DFT results

compound	symmetry	case	method	remark	result
InAl₃P₄	P4̄3m	Ca_Al, an ordered alloy, in the growth that favours it most, with chemical potentials relative to the elements of -2.4 eV for Ca and -1.25 eV for Al	r²SCAN with HSE06 band edges + a polaron self-interaction correction	not converged with the cell's size; not checked against measurements	defect formation energy at the valence band maximum (q = 0) 2.51 eV
1T-HfS₂	-	Cd_Hf, in the growth that favours it most, with chemical potentials relative to the elements of -1.42 eV for Cd and -5.1 eV for Hf	r²SCAN+rVV10 with HSE06 band edges	not checked against measurements	defect formation energy at the valence band maximum (q = 0) 2.86 eV; defect formation energy at the valence band maximum (q = -2) 3.55 eV
cubic ZnS	-	La_Zn, in the growth that favours it most, with chemical potentials relative to the elements of -3.33 eV for La and -0.01 eV for Zn	r²SCAN with HSE06 band edges	not converged with the cell's size; not checked against measurements	defect formation energy at the valence band maximum (q = +1) 0.12 eV; defect formation energy at the valence band maximum (q = -1) 7.04 eV; defect formation enthalpy with the Fermi energy at midgap 1.81 eV
Ga₇AlAs₈	F4̄3m	Re_Ga, an ordered alloy, on the 4a site with 4 As neighbours at a mean 2.46 Å, in the growth that favours it most, with chemical potentials relative to the elements of 0 eV for Re and -0.75 eV for Ga	r²SCAN with HSE06 band edges	not checked against measurements	defect formation energy at the valence band maximum (q = +2) 2.03 eV; defect formation energy at the valence band maximum (q = +1) 2.03 eV; defect formation energy at the valence band maximum (q = 0) 2.36 eV; defect formation energy at the valence band maximum (q = -1) 3.86 eV; defect formation enthalpy with the Fermi energy at midgap 2.36 eV
Pb₂ZrTiO₆	R3m	Pd_Pb, on the 3a site with 9 O neighbours at a mean 2.77 Å, in the growth that favours it most, with chemical potentials relative to the elements of 0 eV for Pd and -1.25 eV for Pb	r²SCAN with HSE06 band edges + a polaron self-interaction correction	a lower state may be missing; not checked against measurements	defect formation energy at the valence band maximum (q = +1) 0.35 eV
InAl₃As₄	P4̄3m	Cu_Al, an ordered alloy, in the growth that favours it most, with chemical potentials relative to the elements of 0 eV for Cu and -1.24 eV for Al	r²SCAN with HSE06 band edges	not converged with the cell's size; not checked against measurements	defect formation energy at the valence band maximum (q = +1) 1.44 eV
ceria (CeO₂)	Fm3̄m	Pdᵢ, in the growth that favours it most, with chemical potentials relative to the elements of 0 eV for Pd	r²SCAN with HSE06 band edges	a lower state may be missing; not checked against measurements	defect formation energy at the valence band maximum (q = +3) -2.09 eV; defect formation energy at the valence band maximum (q = +2) -0.83 eV; defect formation energy at the valence band maximum (q = +1) 1.30 eV; defect formation energy at the valence band maximum (q = 0) 3.81 eV; defect formation energy at the valence band maximum (q = -1) 6.57 eV; defect formation enthalpy with the Fermi energy at midgap 2.80 eV
rhombohedral YOF	-	Si_O, in the growth that favours it most, with chemical potentials relative to the elements of -0.2 eV for Si and -5.53 eV for O	r²SCAN with HSE06 band edges	not checked against measurements	defect formation energy at the valence band maximum (q = +2) -2.21 eV
Mg₃CdTe₄	P4̄3m	Ru_Cd, an ordered alloy, in the growth that favours it most, with chemical potentials relative to the elements of 0 eV for Ru and -0.41 eV for Cd	r²SCAN+rVV10 with HSE06 band edges	not checked against measurements	defect formation energy at the valence band maximum (q = +2) 1.52 eV; defect formation energy at the valence band maximum (q = +1) 1.95 eV; defect formation energy at the valence band maximum (q = 0) 2.83 eV; defect formation energy at the valence band maximum (q = -1) 4.66 eV; defect formation energy at the valence band maximum (q = -2) 7.97 eV; defect formation enthalpy with the Fermi energy at midgap 2.83 eV
HfZrO₄	P1̄	Sr_Hf, an ordered alloy, in the growth that favours it most, with chemical potentials relative to the elements of -5.72 eV for Sr and -9.21 eV for Hf	r²SCAN with HSE06 band edges + a polaron self-interaction correction	not checked against measurements	defect formation energy at the valence band maximum (q = -1) 5.45 eV
rock-salt PbSe	-	Mn_Pb, in the growth that favours it most, with chemical potentials relative to the elements of -0.66 eV for Mn and 0 eV for Pb	r²SCAN+rVV10 with HSE06 band edges	not checked against measurements	defect formation energy at the valence band maximum (q = 0) 0.49 eV; defect formation enthalpy with the Fermi energy at midgap 0.49 eV
Ge₄SeS₃	P1̄	Cᵢ, an ordered alloy, in the growth that favours it most, with chemical potentials relative to the elements of 0 eV for C	r²SCAN+rVV10 with HSE06 band edges	a lower state may be missing; not checked against measurements	defect formation energy at the valence band maximum (q = -2) 4.46 eV; defect formation enthalpy with the Fermi energy at midgap 2.85 eV
rhombohedral BaTiO₃	-	Ptᵢ, in the growth that favours it most, with chemical potentials relative to the elements of 0 eV for Pt	r²SCAN with HSE06 band edges	a lower state may be missing; not checked against measurements	defect formation energy at the valence band maximum (q = +4) -1.60 eV; defect formation energy at the valence band maximum (q = +3) -0.88 eV; defect formation energy at the valence band maximum (q = +2) 0.15 eV; defect formation enthalpy with the Fermi energy at midgap 4.11 eV
GaAlSb₂	P4̄m2	Ir_Al, an ordered alloy, with the pure elements as reservoirs	hybrid DFT (HSE06)	a hybrid suits this metal reservoir poorly; not checked against measurements	defect formation energy at the valence band maximum (q = -1) 2.83 eV; defect formation energy at the valence band maximum (q = -2) 3.88 eV
zircon-type HfSiO₄	-	N_O, in the growth that favours it most, with chemical potentials relative to the elements of -1.03 eV for N and -3.85 eV for O	r²SCAN with HSE06 band edges	not checked against measurements	defect formation energy at the valence band maximum (q = +3) -1.27 eV; defect formation energy at the valence band maximum (q = +2) 0.42 eV; defect formation energy at the valence band maximum (q = +1) 1.16 eV; defect formation energy at the valence band maximum (q = 0) 2.52 eV; defect formation energy at the valence band maximum (q = -1) 5.14 eV; defect formation enthalpy with the Fermi energy at midgap 1.51 eV
MgZn7Se8	F-43m	Re on Mg's site, an ordered alloy, with chemical potentials relative to the elements of 0 eV for Re and 0 eV for Mg	r²SCAN with HSE06 band edges	the defect may not keep this charge in a larger cell; an unsure finite-size correction; not checked against measurements	defect formation energy at the valence band maximum (q = +4) 3.89 eV